Q: What does HISS+SOC give for AsTe (Fm-3m)?
A: The calculated bandgap energy is 0.00 eV.

Q: What does HISS give for monoclinic MgCd3ZnS3Se2 (Cm, monoclinic) (Cm chemical order, 42% hetero-pairs)?
A: The calculated bandgap energy is 2.58 eV.

Q: What does DFT (PBEsol) give for tetragonal KGaGeO4 (I-4, tetragonal) (uniaxially strained by -3% along [110], zero transverse strain)?
A: The calculated bandgap energy is 2.19 eV.

Q: What does HISS+SOC give for orthorhombic La4PtSeS2 (Imma, orthorhombic) (Imma chemical order, 62% hetero-pairs)?
A: The calculated bandgap energy is 0.00 eV.